Calculated properties

gas-phase dissociation MgCp(vinyl) → MgCp + C2H3 by CCSD(T)//ωB97X-D3(BJ) (remark: not checked against measurements) → bond dissociation energy at 0 K 3.12 eV
the aqueous cleavage of the Si-Si bond of SiH(NH2)2-SiH3 (a cluster model of silicon-rich nitride) by HF, 3 further explicit waters, etchant at 1 mol/L, associative path by r2SCAN-D4/SMD//B3LYP-D4 (remark: this method missed its lab check) → Gibbs energy of the fourth transition state relative to the separated reactants (Si-Si breaks, 25 °C) -20.5 kJ/mol, Gibbs energy of the fourth intermediate relative to the separated reactants (with the bond broken and a new group on the center, 25 °C) -53.8 kJ/mol, Gibbs energy of the fifth transition state relative to the separated reactants (H transfer, 25 °C) -57.6 kJ/mol, Gibbs energy of the product complex relative to the separated reactants (25 °C) -175.1 kJ/mol
aqueous-phase Si–H bond scission in Si(OH)3-H by water (aided by NH3), with 3 extra explicit water molecules and 1 M etchant, via an associative route by ωB97M-V/C-PCM//B3LYP-D4 (remark: this method missed its lab check) → Gibbs energy of the reactant complex relative to the separated reactants (25 °C) 24.5 kJ/mol, Gibbs energy of the first transition state relative to the separated reactants (Si-O forms and H transfer, 25 °C) 59.7 kJ/mol, Gibbs energy of the first intermediate relative to the separated reactants (adduct, 25 °C) 44.4 kJ/mol, Gibbs energy of the second transition state relative to the separated reactants (Si-H breaks, 25 °C) 81.7 kJ/mol, Gibbs energy of the second intermediate relative to the separated reactants (with the bond broken and a new group on the center, 25 °C) 44.8 kJ/mol, Gibbs energy of the third transition state relative to the separated reactants (H transfer, 25 °C) 50.4 kJ/mol
bare Co(0001), ordered monolayer of the phosphonic acid C6H6F9O3P (R-PO(OH)2 → RPO3H* + ½ H2, R = 1H,1H,2H,2H-perfluorohexyl) by rev-vdW-DF2 (remark: this kind of calculation missed its lab check) → packing density with the lowest energy per molecule (out of 2.72, 3.17 and 3.81) 3.81 molecules/nm²
interstitial O near the interface of Al2O3 on Si(001), 0.6 Å into the Si from interface 2, the lower (001) face of Si against Al2O3, bonded to 2 Si at charge 0, bonded to 2 Al at charge -2 by r2SCAN (remark: one site in one model; one charge is only metastable; not converged with the cell's size; its depth differs with its charge; the same calculation in HSE06 missed its lab check) → transition level above valence band of Si (0/-1) 1.69 eV, transition level above valence band of Si (0/-2) 1.05 eV
cubic Y2O3 [Ia-3], F on O's site, net spin 1 μB at charge 0 and 0 μB at charge -1, in a metastable form at charge -1 by DD-r2SCAN → mass-weighted displacement ΔQ between the charge states (0/-1) 2.15 amu^½ Å, largest displacement of an atom between the charge states (0/-1) 0.13 Å
BN [F-43m], recoiling N atom, bonded to 4 B, 184-atom cell at 0 K, kicked along [0.17 -1 0.01], 48° from pointing at a bonded neighbour, on a line that passes 0.6 Å from the N atom 3.6 Å ahead, one trajectory after a recoil of 29.7 eV by PBEsol on r2SCAN geometries (remark: not checked against measurements) → energy stored in the relaxed damage 14.82 eV
amorphous TiO2, one N2 molecule, at one cell's bottleneck, in a ring of 6 Ti and 6 O atoms, centred 1.52 Å from the nearest atom of the undisturbed glass, closest contact N to Ti 2.09 Å by transition-state theory on r2SCAN+rVV10 (remark: not checked against measurements; a learned potential made the glass; bonds of the glass change; one of the path's saddles is unconfirmed, so the barrier may be too low; a lower path may be missing; uncertain by an order of magnitude or more; a real film may be far more permeable) → log10 of the permeability in mol/(m s Pa) (that cell's, dilute gas, 25 °C) -84.0, log10 of the permeability in mol/(m s Pa) (that cell's, dilute gas, 200 °C) -58.9, log10 of the permeability in mol/(m s Pa) (that cell's, dilute gas, 400 °C) -46.1
gas-phase reaction Hf(MeCp)2(CH3)2 + Si(OH)(CH3)(OSiH3)2 → Hf(OSi(CH3)(OSiH3)2)(MeCp)(CH3)2 + MeCpH, second reactant: a molecular model of a silanol beside a methyl; surface modeled: a low-k organosilicate; MeCpH: 1-methylcyclopentadiene by transition-state theory with Eckart tunneling on ωB97M-V//ωB97X-D3(BJ) (remark: not checked against measurements; part of the path wasn't followed, so the barrier may be higher) → log10 of the rate constant in cm³ molecule⁻¹ s⁻¹ (100 °C, high-pressure limit) -24.3, log10 of the rate constant in cm³ molecule⁻¹ s⁻¹ (200 °C, high-pressure limit) -23.0, log10 of the rate constant in cm³ molecule⁻¹ s⁻¹ (300 °C, high-pressure limit) -22.1, log10 of the rate constant in cm³ molecule⁻¹ s⁻¹ (400 °C, high-pressure limit) -21.4
Ga vacancy with added 3 H near the interface of pseudomorphic Al0.25Ga0.75N on GaN(0001), 4.2 Å into the Al0.25Ga0.75N from interface 1, the Ga face, (0001), of GaN against Al0.25Ga0.75N by r2SCAN (remark: one site in one model; the same calculation in HSE06 missed its lab check) → transition level above valence band of GaN (+1/0) 0.02 eV
cubic scandium oxide, Zr substitutional on Sc next to a H interstitial defect (Zr_Sc–H_i), ground-state configuration in each charge state by r2SCAN (remark: the pair may not be bound; one charge would lose its carrier to a band; not checked against measurements) → transition level above valence band (0/-2) 4.64 eV, pressure coefficient of the transition level's height above the valence band (0/-2) 19 meV/GPa, pressure coefficient of the transition level's depth below the conduction band (0/-2) -10 meV/GPa
α-quartz silica, Sn substitutional on Si next to a Na interstitial defect (Sn_Si–Na_i), charge +1, atom: Na with 6 O at 2.19 to 2.47 Å and 1 Si at 2.79 Å, part of the defect by r2SCAN ΔSCF (remark: such values missed their lab check, which had only other elements) → core-level Na 1s binding-energy shift (relative to interstitial Na at charge +1) -0.12 eV, initial-state part of the Na 1s shift (relative to interstitial Na at charge +1) -0.08 eV, final-state (screening) part of the Na 1s shift (relative to interstitial Na at charge +1) -0.04 eV
silicon, substitutional Ga next to substitutional Sn (Ga_Si–Sn_Si), net magnetization 0 μB (q = +1), 1 μB (q = 0) by HSE06 (remark: one charge would lose its carrier to a band; such values missed their lab check) → relaxation energy (charge +1, from the geometry of charge 0) 0.04 eV, Huang Rhys factor (charge +1, from the geometry of charge 0) 1.9, effective phonon energy (charge +1, along the +1/0 configuration coordinate) 18 meV, relaxation energy (charge 0, from the geometry of charge +1) 0.09 eV, Huang Rhys factor (charge 0, from the geometry of charge +1) 3.8, effective phonon energy (charge 0, along the +1/0 configuration coordinate) 23 meV
cubic tantalum nitride [Fm-3m], freestanding 1.14-nm-thick (111)-oriented thin film, 9-layer slab, Ta-terminated on both sides by r2SCAN (remark: this method missed its lab check on elements' work functions) → work function 4.94 eV
Ga-Zn-O in the amorphous phase (Ga:Zn at. ratio 2:1), Ga atom (bonded to 4 O at 1.80 to 1.86 Å), quenched sample no. 4, free of defects by r2SCAN (remark: such values missed their lab check; a learned potential made the glass) → quadrupole coupling C_Q of ⁷¹Ga -18.0 MHz, field-gradient asymmetry η 0.24
Ge(100)-(2×1), with one H on each dimer atom, reaction Ge-H* + SiH2Cl2 → Ge-SiH2Cl* + HCl (ligand exchange on a hydrogen-ended surface), 1.28 nm² cell by transition-state theory on rev-vdW-DF2//r2SCAN+rVV10 (remark: not checked against measurements) → log10 of the rate constant of crossing the barrier in s⁻¹ (from the adsorbed state, 300 °C) 0.0, log10 of the rate constant of crossing the barrier in s⁻¹ (from the adsorbed state, 400 °C) 1.9
amorphous In-Ga-Zn-O (In:Ga:Zn = 1:4:1), In atom (bonded to 5 O; to 6 O without the defect; 2.70 Å from the defect) at an O vacancy (charge 0; the missing O was bonded to 3 In and 1 Ga; nearest metals Ga at 1.6 Å, In at 1.8 Å, In at 2.6 Å, In at 2.7 Å and Ga at 3.2 Å) by r2SCAN (remark: such values missed their lab check, which had only other elements; a learned potential made the glass; the sign means little, as η is near 1) → quadrupole coupling C_Q of ¹¹⁵In -130 MHz, field-gradient asymmetry η 0.91
a-GaF3, reaction Ga(HCOO)2* + F* + HCOOH(g) → Ga(HCOO)3* + HF(g) at a top Ga atom (originally bonded to 5 F), 1.39 nm^2 surface supercell by rev-vdW-DF2//r2SCAN+rVV10 (remark: not checked against measurements; one site of one small amorphous model) → reaction energy of the ligand's uptake 0.08 eV
interstitially incorporated Li in amorphous TiSi2O6, q = +1 e, Fermi level in mid-gap, arithmetic mean over the global-minimum sites of the cells by r2SCAN+rVV10 on r2SCAN geometries (remark: not checked against measurements; a learned potential made the glass) → solution energy (against bulk Li) -3.26 eV, solution energy (against a free Li atom) -4.89 eV
In-Zn-O in the amorphous phase (In:Zn at. ratio 1:5), O atom (neighbours Zn at 1.92 Å (which has 3 O), Zn at 1.94 Å (4 O), In at 2.13 Å (6 O); 3.17 Å from the defect) at interstitial H (charge -1; as H on metal; nearest metals Zn at 1.7 Å, Zn at 1.7 Å, Zn at 1.7 Å, Zn at 3.3 Å and Zn at 3.4 Å) by HSE06 on r2SCAN geometries (remark: such values missed their lab check; a learned potential made the glass; usually not the lowest form at this charge) → quadrupole coupling C_Q of ¹⁷O -2.00 MHz, field-gradient asymmetry η 0.76
monoclinic zirconia, Pd substitutional on Zr (Pd_Zr), charge +2, spin 1, about C1 symmetry, nucleus: O with 1 Pd at 1.99 Å and 2 Zr at 2.33 to 2.45 Å, with the most spin by DD-PBE0 on HSE06 geometries (remark: a lower, rearranged state exists) → isotropic ¹⁷O hyperfine coupling a -28.4 MHz, axial ¹⁷O hyperfine coupling b (A∥ = a + 2b) -60.2 MHz, quadrupole coupling eQVzz/h of ¹⁷O -11.4 MHz, net spin on the atom (in its Voronoi cell) 0.861 electrons
O3 on (2×2)-reconstructed GaAs(100) terminated in As–S bonded pairs, 0.78 intact molecules per nm² by r2SCAN+rVV10 (remark: at best metastable, as a reacted form is lower in r2SCAN+rVV10) → net Bader charge on the adsorbate -1.20 e, vacuum level shift on adsorption 0.49 eV
anatase TiO2 with 1 In for Ti and 1 P for Ti in 16 formula units, lowest arrangement found, stress-free, space group Pm, the ideal anatase cell's axes a ≤ b by PBEsol on r2SCAN+rVV10 geometries (remark: not checked against measurements) → mean Born effective charge of P along a 3.69 e, mean Born effective charge of P along b 4.84 e, mean Born effective charge of P along c 4.61 e, mean Born effective charge of O along a -3.16 e, mean Born effective charge of O along b -2.89 e, mean Born effective charge of O along c -2.60 e
surface step Cu(CF3C(O)CC(CF3)O)* → Cu* + CF3C(O)CC(CF3)O* on the Al/Cu-terminated η2-CuAl(001) surface (axes b < c < a) by r2SCAN+rVV10//rev-vdW-DF2 (remark: the same calculation in rev-vdW-DF2 missed its lab check; an earlier saddle may be higher) → activation barrier from the adsorbed reactant 0.23 eV